Computed values

| Crystal | Case | Method | Remark | Result |
|---|---|---|---|---|
| inward hopping of F atoms at the Al-terminated (001) facet of θ-CuAl2 | the most weakly bound atom of an adsorbed layer of 9.6 F atoms/nm² (7 per cell), with the others left on the surface, from its most stable site on the surface to that up to 2.15 Å deep | rev-vdW-DF2 | not checked against measurements; the layer reconstructs the surface, and other reconstructions may be lower; a whole plane shifted sideways, so it may depend on the slab's size; the saddle leads to a state with a displaced host atom | overall classical barrier height (ZPE excluded) 1.40 eV; ZPE(TS) − ZPE(IS) -0.02 eV |
| outward diffusion of H at the Si/Ti-terminated TiSi(210) surface | axes b < c < a, the most weakly bound atom of an adsorbed layer of 10.3 H atoms/nm² (10 per cell), with the others left on the surface, from its most stable site up to 2.15 Å deep to that on the surface | RPBE on rescaled rev-vdW-DF2 geometries | not checked against measurements; the saddle leads to a state with another adatom moved | overall classical barrier height (ZPE excluded) 0.57 eV |